Computed values

SrSb2Co2O7 in C2 by PBE+U -> largest local spin magnetic moment μ_spin 2.930 μB
C6H18Cr2N12 in #148, +1.6% uniaxial strain along [1-100], other dimensions held by rVV10 -> largest local spin magnetic moment μ_spin 2.666 μB, strain energy 0.221 meV/atom, applied uniaxial stress (σ > 0 for tension) 0.441 GPa
Ca2MnO6Sb in #12, +2.4% shear strain between [001] and [010] by DFT-LDA (remark: not the ground state) -> largest local spin magnetic moment μ_spin 3.768 μB
CsKMoBr6 in F-43m, on the lattice of CsKUBr6 by HISS -> largest local spin magnetic moment μ_spin 1.668 μB
La2MgO6V in #148 by MS-B86bl -> largest local spin magnetic moment μ_spin 0.939 μB
FeO6Ta2 in #136 by PBE0 -> largest local spin magnetic moment μ_spin 3.700 μB [experiment: ordered moment = 4.08 μB (for Fe)]
MnCl3 in R-3 by DFT-LDA -> largest local spin magnetic moment μ_spin 3.513 μB
F6MnTi in #225 by HSE06 hybrid DFT -> largest local spin magnetic moment μ_spin 4.641 μB
FeI3 in P-31m by HSE06 hybrid DFT -> largest local spin magnetic moment μ_spin 3.986 μB
MgMoF6 in P-31c, +0.8% biaxial strain in the (0001) plane by HSE12s -> largest local spin magnetic moment μ_spin 1.317 μB
O6RuSrTe in #149, -2.25% biaxial strain in the (0001) plane by r2SCAN+SOC -> largest local spin magnetic moment μ_spin 1.510 μB, largest single-atom μ_orb (magnitude) 0.025 μB
KNiGaF6 in P312, spins 120° spiral by DFT-LDA -> largest local spin magnetic moment μ_spin 1.622 μB, energy relative to the FM-initialized state -0.856 meV per Ni atom
AsO16P3Sc2V2 in #8, spins ferromagnetic by DFT (PBEsol) -> largest local spin magnetic moment μ_spin 1.421 μB
Ge2Cu3ZnO6 in P4mm, on the lattice of Ge2Sn3ZnO6 by DFT-LDA (remark: doubtful) -> largest local spin magnetic moment μ_spin 0.155 μB
C10H2CuF12O4 in #2, at 3 GPa by optB86b-vdW+U+SOC -> largest local spin magnetic moment μ_spin 0.653 μB, largest single-atom μ_orb (magnitude) 0.036 μB
MnPtO3 in R-3 by DFT (PBEsol) -> largest local spin magnetic moment μ_spin 4.174 μB